Computed values

## CdMn2WO6 [No. 146]
r2SCAN+U+rVV10 results
density: 7.09 g/cm³

## InSi6 [Cmcm]
r2SCAN results
density: 3.47 g/cm³
energy above competing phases: 204 meV/atom
cohesive energy: 4.14 eV/atom
states at Fermi level: 0.34 per eV per atom

## LaF [No. 147]
r2SCAN results
density: 6.12 g/cm³
energy above competing phases: 53 meV/atom
cohesive energy: 5.36 eV/atom
states at Fermi level: 0.30 per eV per atom

## Y2VTe5 [No. 12]
r2SCAN+rVV10 results
density: 6.35 g/cm³
energy above competing phases: 41 meV/atom
cohesive energy: 4.48 eV/atom

## BiIrO3 [No. 227]
r2SCAN+rVV10 results
density: 11.26 g/cm³
cohesive energy: 4.76 eV/atom
states at Fermi level: 0.459 per eV per atom

## In3AsS6 [No. 8]
r2SCAN+rVV10 results
density: 4.44 g/cm³
energy above competing phases: 36 meV/atom
cohesive energy: 3.53 eV/atom

## Rb2SrBeH6 [No. 1]
r2SCAN results
density: 2.78 g/cm³
energy above competing phases: 42 meV/atom
cohesive energy: 2.53 eV/atom

## HgGeMoBr6 [No. 2]
r2SCAN+rVV10 results
density: 4.83 g/cm³
energy above competing phases: 23 meV/atom
cohesive energy: 2.82 eV/atom

## CaIr3 [R3m]
r2SCAN results
density: 15.05 g/cm³
energy above competing phases: 40 meV/atom
cohesive energy: 6.23 eV/atom
states at Fermi level: 0.78 per eV per atom

## Cu4SiO6 [No. 122]
r2SCAN+U results
density: 5.22 g/cm³
energy above competing phases: 69 meV/atom

## HfV6Rh [No. 99]
r2SCAN results
density: 8.37 g/cm³
energy above competing phases: 57 meV/atom
cohesive energy: 5.17 eV/atom
states at Fermi level: 1.12 per eV per atom

## K4PbO3(O2) [No. 2]
r2SCAN results
density: 3.72 g/cm³
energy above competing phases: 68 meV/atom
cohesive energy: 3.29 eV/atom

## Bi2PtO6 [No. 15]
r2SCAN+rVV10 results
density: 10.30 g/cm³
energy above competing phases: 78 meV/atom
cohesive energy: 4.13 eV/atom
states at Fermi level: 0.37 per eV per atom

## Cr2WSe5 [P-3]
r2SCAN+rVV10 results
density: 6.85 g/cm³
energy above competing phases: 47 meV/atom
cohesive energy: 4.38 eV/atom
states at Fermi level: 0.21 per eV per atom

## Rb5Li5CdMn4Se10 [Cm]
r2SCAN+rVV10 results
density: 4.18 g/cm³
energy above competing phases: 9 meV/atom
cohesive energy: 3.46 eV/atom

## Ba3Nb16O23 [Cmmm]
r2SCAN results
density: 6.90 g/cm³
energy above competing phases: -6 meV/atom
cohesive energy: 6.78 eV/atom
states at Fermi level: 0.17 per eV per atom